First-principles data

| formula | space group | case | theory | remark | result |
|---|---|---|---|---|---|
| La$_{2}$O$_{2}$Te | I4/mmm | oxygen self-interstitial (O$_{i}$) | r2SCAN with HSE06 band edges | further charges may be stable | transition level above valence band (0/-2) 1.24 eV; transition level below conduction band (0/-2) 1.53 eV |
| BaTb$_{2}$S$_{4}$ | Pnma | sulfur vacancy (V$_{S}$), Wyckoff position 4c at (0.48, 0.25, 0.28), growth conditions giving the defect its lowest formation energy | r2SCAN+rVV10 with HSE06 band edges | further charges may be stable | formation energy with Fermi level at valence band top (charge +2) -2.76 eV; formation energy with Fermi level at valence band top (charge +1) -0.31 eV; formation energy with Fermi level at valence band top (charge 0) 2.23 eV |
| Nb2Pd3Se8 | Pbam | As on Se's site, site 4g at 0.03 0.84 0 | hybrid DFT (HSE06) | - | transition level above valence band (0/-1) 0.29 eV; transition level below conduction band (0/-1) 0.72 eV |
| La$_{2}$W$_{2}$O$_{9}$ | P$\bar{1}$ | chlorine replacing oxygen (Cl$_{O}$), on the 2i (0.23, 0.82, 0.09) site | hybrid DFT (HSE06) | further charges may be stable | transition level above valence band (+1/0) 3.77 eV; transition level below conduction band (+1/0) 0.72 eV |